DFT results

## InTaF6 (space group P2/c)
r²SCAN results
magnetization M: 0.0 Bohr magnetons per atom

## ZnH(OH) (space group P3m1)
r2SCANh results
average volume per atom: 10 Å^3/atom

## Ni2Zr25Br48 (space group R3m), (11-20) surface
r2SCAN+rVV10 results
surface energy: 0.9 J m⁻²

## MnZr4N5 (space group I4/m)
r²SCAN results
average volume per atom: 12 Å^3/atom

## Sr2SnO4 (space group Cmce)
r2SCANh results
formation energy per atom: -2.6 eV per atom

## Sc2C (space group P-3m1)
r²SCAN results
elongation of the Wulff polyhedron: 1
equilibrium morphology flatness: 1.37
Wulff-averaged surface energy: 1.22 J m⁻²
E_f of a 5 nm nanoparticle: -0.369 eV per atom
contribution of {0001} to the surface area of the equilibrium crystal shape (ECS): 20 %

## TmCoGa5 (space group P4/mmm), (101) surface, no spin
r²SCAN results
surface energy: 1.4 J m⁻²

## PrC12Br2 (space group C2/m)
r2SCAN+rVV10 results
bulk modulus: 93 GPa